Computed values

With rev-vdW-DF2//r2SCAN+rVV10, we obtain for the reaction O-H* + HfCl4 → O-HfCl3* + HCl (first ligand exchange) on hydroxylated α-Al2O3(1-102), with 4.1 terminal OH and 4.1 bridging OH per nm² (1.22 nm² cell) (remark: not checked against measurements) a precursor-state adsorption energy before reaction (negative = bound) of -2.52 eV, an energy of reaction between isolated reactants and isolated products of -1.58 eV, an energy of the separated products relative to the separated reactants, at the best site found of -1.59 eV, an energy change from separated reactants to products still adsorbed on the surface of -1.84 eV and an energy required to desorb the gaseous product of 0.26 eV.

Calculations on CH2CC(C)CHCHC adsorbed on Ni/Si-terminated NiSi(111) with r2SCAN+rVV10//rev-vdW-DF2 (remark: the same calculation in rev-vdW-DF2 missed its lab check) yield a ΔE$_{form}$ (ref. CH$_{4}$(g) and H$_{2}$(g)) of 9.83 eV.

Calculations on the band of the rock of BH2 bonded to two Si (one mode per cell) at the reacting site after the step BH3(g) + H* → BH2* + H2(g) (at a surface Si atom) on Si(001)-2x1 with a chemisorbed H layer (2.4 nm² cell) with r2SCAN+rVV10 (remark: the product may have lower forms) yield an ω$_{harm}$ of 551 cm⁻¹ and a harmonic frequency ω of the deuterated analog (D for H) of 420 cm⁻¹.

With HSE06 ΔSCF on r2SCAN+rVV10 geometries, we obtain for an O atom (bonded to C and Hf; one of 4 alike) of intact adsorbed Hf(OEt)4 on (0001)-oriented β-Si$_{3}$N$_{4}$ with surface concentrations of 6.0 × 10¹⁴ NH$_{2}$/cm² and 6.0 × 10¹⁴ NH/cm² (coverage 0.67 per nm²) (remark: not checked against measurements) a core-level O 1s binding-energy shift (relative to O bonded to C and Hf in gaseous Hf(OEt)4) of -1.41 eV.

Calculations on centrosymmetric orthorhombic (Pbcn) HfO$_{2}$ with Gd dopants on 3.12% and Nb dopants on 3.12% of the metal sites (stress-free, one quasi-random Hf30GdNbO64 cell) with r2SCAN meta-GGA (remark: not checked against measurements) yield a relative energy (polar Pca2_1 phase = 0) of 18.8 meV per formula unit.

With rev-vdW-DF2, we obtain for CHCHO(ads) → CHCO(ads) + H(ads) on the Mo(111) surface (remark: not checked against measurements) a reaction energy relative to isolated adsorbed species, without coadsorbate interactions of -0.50 eV.

With r2SCAN-D4//ωB97X-D3(BJ), we obtain for the appearance of F⁺ from gaseous LuOF under electron impact (co-products: LuO + 2 e⁻) (remark: not checked against measurements) a thermodynamic energy threshold E$_{thr}$ at 0 K of 23.29 eV.

With optB88-vdW//rev-vdW-DF2, we obtain for atomic C on the mixed Al/Sc-terminated Al$_{3}$Sc(111) surface (remark: the same calculation in rev-vdW-DF2 missed its lab check; an adsorbed atom has sunk below the surface) a ΔE$_{form}$ (ref. CH$_{4}$(g) and H$_{2}$(g)) of 1.24 eV.

Calculations on the reaction [C6H6N]* + HfCp2Cl2 → Cl* + [C6H6N]Hf(C5H5)2Cl (HfCp2Cl2 = dichlorobis(cyclopentadienyl)hafnium) at a full inhibitor layer of aniline (bound by aniline + OH* → C6H6N* + H2O; 4.2 per nm²), less one molecule per cell, on a-HfO$_{2}$ slab with 6.7 surface OH per nm² (1.19 nm² cell, gas at 10 Pa) with transition-state theory on HSE06-D3(BJ)//r2SCAN+rVV10 (remark: not checked against measurements; from a constrained structure, not a true saddle; one patch of a glass that a learned potential made; with estimated vibrations) yield a k$_{B}$ T² d ln k/dT for the reaction from the adsorbed state at 250 °C of 2.21 eV, a log10 of the forward rate constant from the adsorbed state (s⁻¹) at 250 °C of -7.9, a base-10 logarithm of the reverse rate coefficient in s⁻¹ at 250 °C of -8.4 and a log10 of the probability of reaction per gas-surface collision at 250 °C of -16.7.

With rev-vdW-DF2, we obtain for a single N adatom on bare AlN(10-10) (remark: not checked against measurements) an adatom adsorption energy E$_{ads}$ (gas-phase atom as zero, negative if bound) of -2.802 eV.

Calculations on C on Zn's site in Zn2SnO4 in P4122 (on the 4a site with 6 O neighbours at a mean 2.13 Å, with the pure elements as reservoirs) with r2SCAN with HSE06 band edges (remark: a lower state may be missing; not checked against measurements) yield a defect formation enthalpy with the Fermi energy at midgap of 2.10 eV and a lowest-formation-energy charge state at midgap of 2 e.

With r2SCAN+rVV10, we obtain for the reaction Mo(CO)6 → Mo(CO)5* + CO at a full inhibitor layer of HCOOH (bound by HCOOH + OH* → CHO2* + H2O; 4.1 per nm²) on amorphous SiO2 with 4.1 OH per nm² (1.45 nm² cell) (remark: an unconfirmed saddle; one patch of a glass that a learned potential made; the slab has a lower form) a Mo–O distance between the reacting atoms in the transition state of 2.98 Å and a Mo–C distance between the reacting atoms in the transition state of 3.17 Å.

Calculations on the ligand transfer F* + SiCl2(CH3)2 → Cl* + SiFCl(CH3)2, which hands Cl to a top Zr atom (originally bonded to 5 F and 3 O) on fluorinated monoclinic ZrO$_{2}$($\bar{1}$11) surface at a F coverage of 18.0 nm⁻² (1.33 nm² cell) with RPBE//r2SCAN+rVV10 (remark: r2SCAN+rVV10 missed its lab check on barriers; the product has a lower form; the starting site has a lower form; the surface is metastable, as it has a lower form) yield an effective activation energy E$_{a}$,eff (largest uphill climb from any state to a later one, desorption included) of 1.71 eV.

With HSE06 on r2SCAN geometries, we obtain for an O atom (bonded to 2 In and 1 Ga; 2.70 Å from the defect) at an O vacancy holding two H (charge 0; as two H on metals; the missing O was bonded to 2 Ga and 2 Zn; nearest metals Ga at 1.8 Å, Zn at 2.1 Å, Ga at 2.7 Å, Zn at 2.7 Å and Zn at 3.6 Å) in underdense amorphous InGaZnO$_{4}$ of density 5.24 g/cm³ (remark: such values missed their lab check; a learned potential made the glass; includes a lasting rearrangement of the glass) a ¹⁷O quadrupole coupling C_Q (eQV_zz/h) of 4.72 MHz.

With HSE06 hybrid DFT, we obtain for a C interstitial in C in Fd$\bar{3}$m, no. 227 (in its lowest form at each charge) (remark: the spin is unsure) an ε(0/-1) − E$_{VBM}$ at ΔV/V = -1.5% (hydrostatic) of 4.210 eV, an ε(0/-1) − E$_{VBM}$ at ΔV/V = +1.5% (hydrostatic) of 4.192 eV, a defect level (0/-1) above E$_{v}$ with -2% biaxial strain in the (001) plane, in the energetically preferred orientation of 3.962 eV, a defect level (0/-1) above E$_{v}$ with +2% biaxial strain in the (001) plane, in the energetically preferred orientation of 3.750 eV, a (0/-1) charge transition level above the VBM at -1% strain under uniaxial stress along [110], most favorable defect orientation of 4.124 eV and a (0/-1) charge transition level above the VBM at +1% strain under uniaxial stress along [110], most favorable defect orientation of 4.079 eV.

Calculations on an ordered monolayer of the alcohol C8H18O (R-OH → RO* + ½ H2, R = octyl) on bare Co(0001) substrate (4.76 molecules per nm², 1 per cell) with BEEF-vdW on rev-vdW-DF2 geometries (remark: not checked against measurements) yield a ΔE$_{rxn}$ per molecule (vs uncoated surface + gas, negative if favourable) of -0.85 eV and a work function Φ of the uncoated substrate of 5.14 eV.

With r2SCAN meta-GGA, we obtain for an In atom (neighbours O at 2.04, 2.07, 2.10, 2.23 and 2.30 Å; nearest metal Ga at 3.26 Å; 2.69 Å from the defect) at interstitial H (charge 0; as H on metal; nearest metals In at 2.2 Å, In at 2.6 Å, Ga at 2.6 Å, In at 2.7 Å and In at 3.0 Å) in amorphous In-Ga-Zn oxide (In:Ga:Zn = 4:1:1) (remark: a learned potential made the glass; the structure isn't a minimum in HSE06; this method's Ga and In couplings were 30 to 70% too small in two measured radicals; the isotropic part lacks core polarization; this form is never the stable one in HSE06) a ¹¹⁵In hyperfine tensor average (A$_{xx}$ + A$_{yy}$ + A$_{zz}$)/3 of -62.0 MHz, a smallest-magnitude eigenvalue of the In-115 hyperfine matrix of -60.3 MHz, a ¹¹⁵In A-tensor principal value (middle by absolute value) of -61.5 MHz and a strongest principal hyperfine coupling to the indium-115 nucleus of -64.1 MHz.

With HISS, we obtain for substitutional Sn on the Ga site near the a-SiO$_{2}$/a-InGaZnO$_{4}$ interface, model 2 (2.5 Å into the amorphous InGaZnO4 from interface 1) (remark: one site in one model; shallow levels aren't counted; includes a wider rearrangement of the stack) a lowest-formation-energy charge state across the whole amorphous InGaZnO$_{4}$ band gap of 1 e.

Calculations on the reaction Mg-O + H2O → Mg-OH + H-O of one molecule with one Mg-O bond in MgAl$_{2}$O$_{4}$ in non-crystalline form (lowest found in a search over such bonds) with r2SCAN on r2SCAN+rVV10 geometries (remark: barely checked against measurements; a learned potential made the glass; probably about 0.2 eV too low, to judge by coupled cluster on molecules; the search is unsure in glasses with a metal; the molecule may have easier ways to react) yield a transition state energy E$_{TS}$ (referenced to the free gas and pristine glass) of -0.05 eV.

Calculations on the reaction Sc (adatom) + In (top layer) → Sc (top layer) + In (adatom) (an adatom's exchange into the top layer) on adsorbate-free InN(11$\bar{2}$0) (1.40 nm² cell) with RPBE//r2SCAN+rVV10 (remark: not checked against measurements) yield an activation barrier from an intermediate of -0.11 eV, an activation energy for the back reaction of 3.37 eV and an effective energy barrier (largest climb from any state to any later state on the path) of 0.06 eV.

With r2SCAN meta-GGA, we obtain for an O atom (neighbours Zn at 1.85 Å (which has 3 O), In at 2.07 Å (4 O), In at 2.17 Å (6 O); 3.17 Å from the defect) at an O vacancy (charge +1; the missing O was bonded to 1 In, 1 Ga and 1 Zn; nearest metals Ga at 1.6 Å, In at 2.3 Å, Zn at 2.6 Å, Ga at 3.4 Å and Zn at 3.5 Å) in amorphous In-Ga-Zn oxide (In:Ga:Zn = 2:1:1) (remark: a learned potential made the glass; this form is never the stable one in HSE06) a s-projected atomic spin population (PAW sphere) of 0.004 electrons and a p-projected spin density integrated over the atomic PAW sphere of 0.067 electrons.

Calculations on gaseous MoF5 (name: molybdenum pentafluoride) with ωB97M-V//ωB97X-D3(BJ) yield a Mo 4d component of the MO emptied upon vertical ionization of 62 %, a F 2p component of the MO emptied upon vertical ionization of 32 %, a portion of the vertically ionised orbital falling outside the shells occupied in the free atoms of 6 % and a √⟨r²⟩ of the orbital emptied upon vertical ionization of 1.3 Å.

With PBE0-D3(BJ)//ωB97X-D3(BJ), we obtain for the gas-phase dissociative ionization e⁻ + W(NtBu)2(NMe2) → W(NtBu)(NMe2) + NtBu⁺ (rearranged) + 2 e⁻ (remark: not checked against measurements; a ground state's spin is unsure) a thermodynamic energy threshold E$_{thr}$ at 0 K of 11.58 eV.

With harmonic transition-state theory on RPBE//rev-vdW-DF2, we obtain for CH$_{3}$CH$_{2}$CH$_{2}$CH$_{3}$* ⟶ CH$_{3}$CH$_{2}$CH$_{2}$CH$_{2}$* + H* at the Al-terminated (110) facet of γ-phase TiAl (remark: the reactant is unbound in this method, so this means little) a log10 k$_{fwd}$ (s⁻¹) at 200 °C of -5.6, a log10 k$_{fwd}$ (s⁻¹) at 300 °C of -2.6 and a log10 k$_{fwd}$ (s⁻¹) at 400 °C of -0.4.

With rev-vdW-DF2, we obtain for CH$_{3}$C(O)$_{2}$CHC(CH$_{3}$)O(ads) → CH$_{3}$C(O)$_{2}$CHC(CH$_{2}$)O(ads) + H(ads) on the Ru(10$\bar{1}$5) surface (remark: not checked against measurements) a reaction energy relative to isolated adsorbed species, without coadsorbate interactions of -0.70 eV.

With r2SCAN-D4/SMD//B3LYP-D4, we obtain for the splitting of Ge(SiH$_{3}$)(OH)$_{2}$-SiH$_{3}$ (model cluster for SiGe) at its Ge–Si bond by aqueous HF with two etchant molecules taking part (3 further explicit waters, etchant at 1 mol/L, its parts already together, direct path with no adduct) (remark: this method missed its lab check; ωB97M-V's barriers for Ge and SiGe are far above those from measured etch rates) an activation free energy at 25 °C (largest rise from the reactants or any earlier minimum) of 142.7 kJ/mol and a log10 of the Eyring rate constant per bond (s⁻¹) at 25 °C and 1 M preassociated etchant of -12.2.

With r2SCAN + Boltzmann transport with a constant relaxation time, we obtain for LaAg$_{2}$ in Imma, no. 74 (r2SCAN structure, axes a < b < c) (remark: this method missed its lab check on Hall coefficients for a constant mean free path; a component's sign depends on the scattering that is assumed) an initial slope dρ_H/dB of the ordinary Hall resistivity for B ∥ a at 295 K (negative if electron-like) of -2.48 ×10⁻¹⁰ m³/C, an initial slope dρ_H/dB of the ordinary Hall resistivity for B ∥ b at 295 K (negative if electron-like) of -0.421 ×10⁻¹⁰ m³/C, a low-field ordinary Hall coefficient R$_{H}$ at 295 K for B ∥ c of 0.202 ×10⁻¹⁰ m³/C and a direction-averaged ordinary low-field Hall coefficient R$_{H}$ at 295 K (negative for electrons) of -0.901 ×10⁻¹⁰ m³/C.

With r2SCAN+rVV10, we obtain for lone aluminum atom on a free-standing one-layer 1H-MoSe$_{2}$ membrane with one missing Se atom in the top face (where it lands from above) (remark: this method missed its lab check) a z − z$_{mid}$, with z$_{mid}$ the mid-plane of the sheet of 1.97 Å.

With r2SCAN meta-GGA, we obtain for wurtzite GaN doped with 33.3% Sc on the cation sites (stress-free, one quasi-random Ga32Sc16N48 cell, single domain) (remark: not checked against measurements) an elastic stiffness C$_{11}$ of 285 GPa, an elastic stiffness C$_{12}$ of 138 GPa, an elastic stiffness C$_{13}$ of 121 GPa, an elastic stiffness C$_{33}$ of 236 GPa and an elastic stiffness C$_{44}$ of 78 GPa.

Calculations on the reaction [C6H6N]* + MoCl5 → Cl* + [C6H6N]MoCl4 at a full inhibitor layer of aniline (bound by aniline → C6H6N* + ½ H2; 4.5 per nm²) on bare TiN(100) (1.78 nm² cell, gas at 10 Pa) with transition-state theory on r2SCAN+rVV10 (remark: not checked against measurements; from a constrained structure, not a true saddle; in the adsorbed product the ligand only bridges to the surface; its electronic state is in doubt; other bonds change too; the adsorbed precursor is ionized, so this holds only at about one per cell; the top may be a constrained point on the way into the layer; with estimated vibrations) yield a log10 of the net rate per site in s⁻¹ at 250 °C, ignoring competing reactions of -7.7, a log10 of the net rate per site in s⁻¹ at 400 °C, ignoring competing reactions of -6.4 and a log10 of the net rate per site in s⁻¹ at 550 °C, ignoring competing reactions of -5.6.

With r2SCAN meta-GGA, we obtain for polar orthorhombic (Pca21) Hf0.5Zr0.5O2 with uncompensated vacancies on 3.12% of the O sites (stress-free, one quasi-random Hf16Zr16O62 cell, uniform polarization reversal with oxygen crossing the cation planes, through Pbcm) (remark: the same calculation in r2SCAN+rVV10 missed its lab check; real films switch at far lower fields) an intrinsic coercive field from the maximum slope of the switching path, forward of 15.3 MV/cm and an ideal coercive field from the steepest point of the switching energy profile, backward of 15.2 MV/cm.

Calculations on gaseous Ni(PF3)4 (10 Pa in 100 Pa of N2) with unimolecular rate theory on CCSD(T)//PBE0-D3(BJ) (remark: the same calculation in ωB97M-V missed its lab check on main-group rates) yield a log10 of an upper bound on the total one-step unimolecular decomposition rate in s⁻¹ at 100 °C of -1.6, a log10 of an upper bound on the total one-step unimolecular decomposition rate in s⁻¹ at 200 °C of 3.2, a log10 of an upper bound on the total one-step unimolecular decomposition rate in s⁻¹ at 300 °C of 5.8, a log10 of an upper bound on the total one-step unimolecular decomposition rate in s⁻¹ at 400 °C of 6.5 and a temperature for an upper-limit total one-step unimolecular decomposition rate of 0.01 s⁻¹ of 95 °C.